Calculated properties

Q: What does rev-vdW-DF2 on r2SCAN+rVV10 geometries give for Ru single atom on free-standing 1L 1H-MoS$_{2}$ with three S column vacancies about one ring (remark: the same calculation in r2SCAN+rVV10 missed its lab check)?
A: The maximum binding energy over all sites, relative to the free atom (positive = bound) is 6.55 eV, the E$_{TS}$ − E$_{free}$ atom for penetration through the sheet is -5.62 eV, the energy at the most stable site relative to an adatom on the pristine sheet is -3.36 eV and the energy at the top of the pass-through path measured from the adatom state on the pristine monolayer is -2.43 eV.

Task: estimate the rev-vdW-DF2 result for CH$_{3}$CHC(O)CHCHCHCH adsorbed on the Rh(111) surface.
Answer: shortest C-Rh distance (adsorbate C, surface Rh) 2.01 Å, shortest O-Rh distance (adsorbate O, surface Rh) 2.08 Å, maximum C-C bond length within the adsorbate 1.50 Å and d_C–O of the adsorbed species 1.32 Å

Task: estimate the PBE0-D3(BJ)/SMD//B3LYP-D4 result for the cleavage of the Si–N bond of the silicon nitride cluster model Si(NH$_{2}$)$_{3}$-NH$_{2}$ by H$_{3}$PO$_{4}$ in aqueous solution (plus 3 explicit H2O, etchant conc. 1 M, proceeding associatively) (remark: this method missed its lab check; the change with temperature is unreliable; ωB97M-V's Si-N barriers are far below those from measured etch rates).
Answer: base-10 logarithm of the per-bond Eyring rate in s⁻¹ at 80 °C and an etchant concentration of 1 mol L⁻¹ 6.3 and base-10 logarithm of the per-bond Eyring rate in s⁻¹ at 160 °C and an etchant concentration of 1 mol L⁻¹ 7.5

Q: What does LAK give for orthorhombic WB (remark: not checked against measurements)?
A: The Sharvin conductance per unit area through the (001) plane is 1.22 ×10¹⁵ S/m², the Sharvin conductance per unit area through the (100) plane is 0.913 ×10¹⁵ S/m², the Sharvin conductance per unit area through the (010) plane is 0.976 ×10¹⁵ S/m², the Sharvin conductance per unit area through the (110) plane is 0.933 ×10¹⁵ S/m², the Sharvin conductance per unit area through the (101) plane is 1.04 ×10¹⁵ S/m² and the Sharvin conductance per unit area through the (011) plane is 1.19 ×10¹⁵ S/m².

Task: estimate the transition-state theory on r2SCAN+rVV10 result for the reaction BuSH → SBu* + H* (by S-H scission; BuSH = butanethiol) on monoclinic HfO$_{2}$(001) (aminated, bridging NH$_{2}$: 3.8 nm⁻², bridging OH: 3.8 nm⁻²) (1.06 nm² supercell, gas pressure 10 Pa) (remark: this method missed its lab check on sticking probabilities; the slab has a lower form; with estimated vibrations).
Answer: base-10 logarithm of the Arrhenius A factor for reaction from the adsorbed precursor state in s⁻¹ at 250 °C 12.5 and decadic logarithm of the rate coefficient in s⁻¹ for reaction out of the adsorbed state at 250 °C 10.6

Task: estimate the optB88-vdW//rev-vdW-DF2 result for the reaction Ru(C2H5)Cp(CO)2(g) + 19 O3(g) → Ru(s) + 7 CO2(g) + 2 CO(g) + 19 O2(g) + 5 H2O(g) (remark: this method missed its lab check, putting depositions too far uphill).
Answer: electronic energy of reaction -63.81 eV, Gibbs free energy change at 200 °C for gaseous reactants and products each at 1 bar -72.52 eV, Gibbs free energy change at 300 °C for gaseous reactants and products each at 1 bar -74.39 eV and Gibbs free energy change at 400 °C for gaseous reactants and products each at 1 bar -76.21 eV

Task: estimate the PBEsol ΔSCF on r2SCAN+rVV10 geometries result for an O atom (in H2O, which has no bond to the surface; bonded to 2 H; donating an H bond to O) of reacted H2O2 (split into O (on Si) and H2O (with no bond to the surface)) on H-terminated Si(100)-(2×1) (one H per dimer atom) (surface coverage 0.85 nm⁻²) (remark: other products may be lower).
Answer: binding energy E$_{b}$ of the oxygen 1s level with respect to the vacuum level of the surface without adsorbates (calibrated to one measured line) 537.62 eV

Task: estimate the DFT (PBEsol) result for Ni_Al–V_Al defect complex in orthorhombic Ni$_{5}$Al$_{3}$ (space group Cmmm) (in the setting with a < b) (remark: the same calculation in r2SCAN missed its lab check on diffusion in compounds; a lower form of the defect may exist).
Answer: c-axis migration barrier 1.54 eV and c-axis diffusion activation energy Q, E$_{f}$ + E$_{m}$, stoichiometric composition at 300 °C 3.53 eV